DFT results

Within DFT (r2SCAN), Ga_Al near the a-Al2O3/a-InGa3Zn2O8 interface (4.8 Å into the amorphous Al2O3 from interface 2, at a site bonded to 5 O) (remark: one site in one model; shallow levels aren't counted) is found to have a stable charge across the gap of amorphous InGa3Zn2O8 of 0.00 e.

Within r2SCAN with HSE06 band edges, the Bi_S defect in zincblende cadmium(II) sulfide (remark: spin-orbit coupling matters here, and is left out; this method missed its lab check) is found to have a transition level above valence band (+1/0) of 1.01 eV, a transition level below conduction band (+1/0) of 1.10 eV, a transition level above valence band (0/-1) of 1.58 eV and a transition level below conduction band (0/-1) of 0.53 eV.

C on O's site next to a vacancy of O in monoclinic HfO2 [P21/c] (on the O site with 4 Hf neighbours at a mean 2.20 Å and the O site with 3 Hf neighbours at a mean 2.08 Å, net spin 1 μB at charge +1 and 0 μB at charge 0) was studied in DD-r2SCAN (remark: one charge is never the lowest (negative U); the host also self-traps holes; such values missed their lab check), where its emission width at 0 K (hole capture at charge 0) equals 0.48 eV.

A surface N atom (bonded to H and 2 Si; 0.3 Å below the adsorbate-free surface's top heavy atom) beside reacted C2H6 (split into C2H5 (on Si) and H (on N)) on β-Si3N4 (0001) surface without adsorbates (coverage 0.67 per nm²) was studied in r2SCAN ΔSCF on r2SCAN+rVV10 geometries (remark: its lab check passed, but had no case like this; the surface is metastable, as it has a lower form; other products may be lower), where its core-level N 1s binding energy (from the vacuum level of the adsorbate-free surface, calibrated to one measured line) equals 404.23 eV, its core-level N 1s binding-energy shift (relative to the substrate's own line) equals 1.59 eV, its initial-state part of the N 1s shift (relative to the substrate's own line) equals 1.26 eV and its final-state (screening) part of the N 1s shift (relative to the substrate's own line) equals 0.33 eV.

Within DFT (r2SCAN), germanium-doped Zn2SnO4 (P4122) with Ge substituting on 6.25% of Sn sites (7.7×10²⁰ cm⁻³) (periodic array of neutral dopants, at the undoped r2SCAN lattice, no spin-orbit coupling) (remark: not checked against measurements) is found to have a dopant scattering potential for electrons (rms matrix element times cell volume, between states 0.63 Å⁻¹ apart and 1.11 eV from the band edge) of 11 eV Å³.

W-for-Ni substitution at the (101) twin interface in MnP-type NiSi (most stable site, one solute atom per 1.01 nm²) was studied in DFT (r2SCAN), where its shortest W-Si distance from the solute equals 2.49 Å, its shortest W-Ni distance from the solute equals 2.61 Å, its Bader charge of the W solute equals 0.27 e and its Voronoi volume of the W solute equals 13.8 Å³.

The Hf_Zn defect in cubic ordered Mg0.25Zn0.75Se [P-43m] (an ordered alloy) was studied in hybrid DFT (HSE06) (remark: a further charge may be stable), where its highest stable charge equals 2 e and its lowest stable charge equals 0.00 e.

An ordered monolayer of the thiol C6H6S (R-SH → RS* + H*, R = phenyl, H* on a surface anion) on adsorbate-free hexagonal-phase La2O3(0001) was studied in rev-vdW-DF2 (remark: this kind of calculation missed its lab check; at one density or more, includes a rearrangement of the surface), where its packing density with the lowest energy per molecule (out of 2.99, 3.74 and 4.99) equals 3.74 molecules/nm².

Within hybrid DFT (HSE06), hydrogen interstitial close to the amorphous Y2O3/amorphous SiO2 interface (2.0 Å into the amorphous SiO2 from interface 1, bonded to 1 O at charge +1, bonded to 1 Si at charge -1) (remark: one site in one model; includes a wider rearrangement of the stack; not converged with the cell's size; this method missed its lab check) is found to have a transition level above valence band of amorphous Y2O3 (+1/-1) of 3.16 eV, a transition level below conduction band of amorphous Y2O3 (+1/-1) of 1.99 eV, a transition level above valence band of amorphous SiO2 (+1/-1) of 4.58 eV and a transition level below conduction band of amorphous SiO2 (+1/-1) of 2.89 eV.

Within optB88-vdW//rev-vdW-DF2, Ni(C2H4)Cl* dissociation into NiCl* and C2H4* on Ni(111) (remark: the same calculation in rev-vdW-DF2 missed its lab check) is found to have an activation barrier from the adsorbed reactant of 0.51 eV.

Within ωB97X-D3(BJ), IrClF5 + HCl → IrCl2F4 + HF (gas-phase protonolysis) is found to have a reaction entropy at 298 K and 1 bar of 5.0 J/(mol K) and a zero-point contribution to the reaction enthalpy of 3.3 kJ/mol.

The recoil ejection of Cl from the surface of NiAl (110) (bare starting surface, added chlorine coverage 8.7 nm⁻²) (kick along the outward normal to the Cl atom, which has 1 Cl-Ni and 2 Cl-Al bonds to the surface and is outermost, 0.92 nm² cell at 0 K) was studied in DFT (r2SCAN), where its length of its Cl-Ni bond to the surface (before the kick) equals 2.35 Å, its mean length of its Cl-Al bonds to the surface (before the kick) equals 2.48 Å, its Bader charge of the kicked Cl (before the kick) equals -0.75 e, its mean Bader charge of the Al bonded to it (before the kick) equals 1.94 e and its mean Bader charge of the Ni bonded to it (before the kick) equals -1.48 e.